Calculated properties

product complex of the gas-phase protolysis Ru(EtCp)2 + HI → Ru(EtCp)I + EtCpH, singlet; EtCpH: 1-ethylcyclopentadiene by ωB97X-D3(BJ) → Ru-C distance (bond that the reaction breaks) 2.12 Å, Ru-C Mayer bond order (bond that the reaction breaks) 2.30, H-I distance (bond that the reaction breaks) 2.70 Å, H-I Mayer bond order (bond that the reaction breaks) 0.00, Ru-I distance (bond that the reaction forms) 2.69 Å, Ru-I Mayer bond order (bond that the reaction forms) 0.80
gas-phase reaction Ru(EtCp)2 + SiH(NH2)3 → RuH(EtCp) + Si(NH2)3(cyclo[C(CH2CH3)CHCHCHCH]), second reactant: a molecular model of a hydride on nitride; surface modeled: silicon nitride by ωB97X-D3(BJ) → Ru-C distance (reacting bond in the first reactant) 2.16 Å, Ru-C Mayer bond order (reacting bond in the first reactant) 2.42, Hirshfeld charge on the Ru in the first reactant 0.30 e, Si-H distance (reacting bond in the second reactant) 1.49 Å, Si-H Mayer bond order (reacting bond in the second reactant) 0.95, Hirshfeld charge on the Si in the second reactant 0.42 e
gas-phase protolysis Ru(C2H5)Cp(CO)2 + N2H4 → Ru(NH2NH)(C2H5)(CO)2 + CpH by ωB97X-D3(BJ) → Ru-C distance (reacting bond in the first reactant) 2.25 Å, Ru-C Mayer bond order (reacting bond in the first reactant) 1.82, Hirshfeld charge on the Ru in the first reactant 0.33 e, H-N distance (reacting bond in the second reactant) 1.02 Å, H-N Mayer bond order (reacting bond in the second reactant) 0.99
gaseous Ru(CNMe), name: (methyl isocyanide)ruthenium by ωB97X-D3(BJ) → Ru-C distance (center to ligand) 1.837 Å
intermediate of the gas-phase reaction Ru(C2H5)Cp(CO)2 + SiCl(OSiH3)3 → RuCpCl(CO)2 + Si(OSiH3)3(CH2CH3), singlet, whose only reacting bonds are the old Ru-C and the new Si-C; second reactant: a molecular model of a chloride; surface modeled: silica by ωB97X-D3(BJ) → Ru-C distance (bond that the reaction breaks) 2.49 Å, Ru-C Mayer bond order (bond that the reaction breaks) 0.38, Si-Cl distance (bond that the reaction breaks) 3.21 Å, Si-Cl Mayer bond order (bond that the reaction breaks) 0.14, Ru-Cl distance (bond that the reaction forms) 3.50 Å, Ru-Cl Mayer bond order (bond that the reaction forms) 0.06
gas-phase protolysis Ru(C2H5)Cp(CO)2 + CH3OH → Ru(CH3O)Cp(CO)2 + C2H6 by ωB97X-D3(BJ) → Ru-C distance (reacting bond in the first reactant) 2.13 Å, Ru-C Mayer bond order (reacting bond in the first reactant) 0.91, Hirshfeld charge on the Ru in the first reactant 0.33 e, H-O distance (reacting bond in the second reactant) 0.96 Å, H-O Mayer bond order (reacting bond in the second reactant) 0.98
gas-phase protolysis Ru(C2H5)Cp(CO)2 + HI → RuCpI(CO)2 + C2H6 by ωB97X-D3(BJ) → Ru-C distance (reacting bond in the first reactant) 2.13 Å, Ru-C Mayer bond order (reacting bond in the first reactant) 0.91, Hirshfeld charge on the Ru in the first reactant 0.33 e, H-I distance (reacting bond in the second reactant) 1.61 Å, H-I Mayer bond order (reacting bond in the second reactant) 0.99
transition state of the gas-phase ligand exchange Ru(CH3)Cp(CO)2 + SiH2Cl2 → RuCpCl(CO)2 + SiH2ClCH3, on the singlet potential energy surface by ωB97X-D3(BJ) → Ru-C distance (breaking bond) 2.83 Å, Ru-C Mayer bond order (breaking bond) 0.17, Si-Cl distance (breaking bond) 2.67 Å, Si-Cl Mayer bond order (breaking bond) 0.39, Ru-Cl distance (forming bond) 3.11 Å, Ru-Cl Mayer bond order (forming bond) 0.27
gas-phase reaction Ru(EtCp)(dmpd) + C6H5OH → Ru(OC6H5)(dmpd) + EtCpH, second reactant: a molecular model of a phenolic hydroxyl; surface modeled: an oxidised carbon mask, or a resist; EtCpH: 1-ethylcyclopentadiene, dmpd: 2,4-dimethylpentadienyl by ωB97X-D3(BJ) → Ru-C distance (reacting bond in the first reactant) 2.18 Å, Ru-C Mayer bond order (reacting bond in the first reactant) 2.23, Hirshfeld charge on the Ru in the first reactant 0.34 e, H-O distance (reacting bond in the second reactant) 0.96 Å, H-O Mayer bond order (reacting bond in the second reactant) 0.96
gaseous RuMe2, name: dimethylruthenium by ωB97X-D3(BJ) → Ru-C distance (center to ligand) 2.006 Å, C-Ru-C angle 108 degrees
gas-phase silylation Ru(C2H5)Cp(CO)2 + Si2H6 → Ru(SiH3)Cp(CO)2 + SiH3CH2CH3 by ωB97X-D3(BJ) → Ru-C distance (reacting bond in the first reactant) 2.13 Å, Ru-C Mayer bond order (reacting bond in the first reactant) 0.91, Hirshfeld charge on the Ru in the first reactant 0.33 e, Si-Si distance (reacting bond in the second reactant) 2.33 Å, Si-Si Mayer bond order (reacting bond in the second reactant) 0.95, Hirshfeld charge on the Si at the reaction site in the second reactant 0.2 e
gaseous Ru(CO)4⁺, doublet, cation of: tetracarbonylruthenium by ωB97X-D3(BJ) → Ru-C distance (center to ligand) 2.000 Å, smallest C-Ru-C angle 90 degrees, largest C-Ru-C angle 180 degrees
transition state of the gas-phase protolysis Ru(EtCp)(dmpd) + N2H4 → Ru(NH2NH)(dmpd) + EtCpH, singlet path; EtCpH: 1-ethylcyclopentadiene, dmpd: 2,4-dimethylpentadienyl by ωB97X-D3(BJ) → Ru-C distance (breaking bond) 2.46 Å, Ru-C Mayer bond order (breaking bond) 0.80, H-N distance (breaking bond) 1.31 Å, H-N Mayer bond order (breaking bond) 0.37, Ru-N distance (forming bond) 2.05 Å, Ru-N Mayer bond order (forming bond) 0.96
product complex of the gas-phase protolysis RuCp2 + HCl → RuCpCl + CpH, multiplicity = 1 by ωB97X-D3(BJ) → Ru-C distance (bond that the reaction breaks) 2.13 Å, Ru-C Mayer bond order (bond that the reaction breaks) 2.40, H-Cl distance (bond that the reaction breaks) 2.45 Å, H-Cl Mayer bond order (bond that the reaction breaks) 0.00, Ru-Cl distance (bond that the reaction forms) 2.41 Å, Ru-Cl Mayer bond order (bond that the reaction forms) 0.75
gas-phase protolysis RuCp2 + HCl → RuCpCl + CpH by ωB97X-D3(BJ) → Ru-C distance (reacting bond in the first reactant) 2.17 Å, Ru-C Mayer bond order (reacting bond in the first reactant) 2.44, Hirshfeld charge on the Ru in the first reactant 0.30 e, H-Cl distance (reacting bond in the second reactant) 1.28 Å, H-Cl Mayer bond order (reacting bond in the second reactant) 0.99
transition state of the gas-phase ligand exchange Ru(CH3)Cp(CO)2 + AlH3 → RuHCp(CO)2 + AlH2(CH3), on the singlet potential energy surface by ωB97X-D3(BJ) → Ru-C distance (breaking bond) 2.78 Å, Ru-C Mayer bond order (breaking bond) 0.25, Al-H distance (breaking bond) 1.64 Å, Al-H Mayer bond order (breaking bond) 0.65, Ru-H distance (forming bond) 2.38 Å, Ru-H Mayer bond order (forming bond) 0.21
transition state of the gas-phase silylation Ru(C2H5)Cp(CO)2 + SiHCl3 → Ru(SiCl3)Cp(CO)2 + C2H6, on the singlet potential energy surface by ωB97X-D3(BJ) → Ru-C distance (breaking bond) 2.21 Å, Ru-C Mayer bond order (breaking bond) 0.81, H-Si distance (breaking bond) 1.90 Å, H-Si Mayer bond order (breaking bond) 0.29, Ru-Si distance (forming bond) 2.33 Å, Ru-Si Mayer bond order (forming bond) 0.88
gas-phase ligand exchange Ru(C2H5)Cp(CO)2 + SiCl4 → RuCpCl(CO)2 + SiCl3CH2CH3 by ωB97X-D3(BJ) → Ru-C distance (reacting bond in the first reactant) 2.13 Å, Ru-C Mayer bond order (reacting bond in the first reactant) 0.91, Hirshfeld charge on the Ru in the first reactant 0.33 e, Si-Cl distance (reacting bond in the second reactant) 2.02 Å, Si-Cl Mayer bond order (reacting bond in the second reactant) 1.25, Hirshfeld charge on the Si in the second reactant 0.34 e
product complex of the gas-phase reaction Ru(EtCp)2 + SiH(NH2)3 → RuH(EtCp) + Si(NH2)3(cyclo[C(CH2CH3)CHCHCHCH]), singlet; second reactant: a molecular model of a hydride on nitride; surface modeled: silicon nitride by ωB97X-D3(BJ) → Ru-C distance (bond that the reaction breaks) 2.11 Å, Ru-C Mayer bond order (bond that the reaction breaks) 2.48, Si-H distance (bond that the reaction breaks) 2.51 Å, Si-H Mayer bond order (bond that the reaction breaks) 0.00, Ru-H distance (bond that the reaction forms) 1.57 Å, Ru-H Mayer bond order (bond that the reaction forms) 0.76
gaseous Ru(CO)5, name: pentacarbonylruthenium by ωB97X-D3(BJ) → Ru-C distance (center to ligand) 1.947 Å, smallest C-Ru-C angle 90 degrees, largest C-Ru-C angle 180 degrees
the gas-phase reaction RuCp2 + Si(OH)4 → Ru(OSi(OH)3)Cp + CpH, second reactant: a molecular model of a silanol, in a model with no Si-H; surface modeled: silica by ωB97X-D3(BJ) → Ru-C distance (reacting bond in the first reactant) 2.17 Å, Ru-C Mayer bond order (reacting bond in the first reactant) 2.44, Hirshfeld charge on the Ru in the first reactant 0.30 e, H-O distance (reacting bond in the second reactant) 0.96 Å, H-O Mayer bond order (reacting bond in the second reactant) 0.94
gaseous Ru(CO), name: carbonylruthenium by ωB97X-D3(BJ) → Ru-C distance 1.804 Å
the gas-phase protolysis Ru(EtCp)(dmpd) + HCl → Ru(dmpd)Cl + EtCpH, EtCpH: 1-ethylcyclopentadiene, dmpd: 2,4-dimethylpentadienyl by ωB97X-D3(BJ) → Ru-C distance (reacting bond in the first reactant) 2.18 Å, Ru-C Mayer bond order (reacting bond in the first reactant) 2.23, Hirshfeld charge on the Ru in the first reactant 0.34 e, H-Cl distance (reacting bond in the second reactant) 1.28 Å, H-Cl Mayer bond order (reacting bond in the second reactant) 0.99
the transition state of the gas-phase reaction Ru(C2H5)Cp(CO)2 + SiCl(OSiH3)3 → RuCpCl(CO)2 + Si(OSiH3)3(CH2CH3), singlet path, step 2 of 2; second reactant: a molecular model of a chloride; surface modeled: silica by ωB97X-D3(BJ) → Ru-C distance (bond that the reaction breaks) 2.85 Å, Ru-C Mayer bond order (bond that the reaction breaks) 0.20, Si-Cl distance (bond that the reaction breaks) 3.35 Å, Si-Cl Mayer bond order (bond that the reaction breaks) 0.11, Ru-Cl distance (bond that the reaction forms) 3.12 Å, Ru-Cl Mayer bond order (bond that the reaction forms) 0.23